First-principles data

HSE06 hybrid DFT run on cubic boron arsenide, Ni_i finished: dNN(Ni–B) at q = +1 = 2.10 angstrom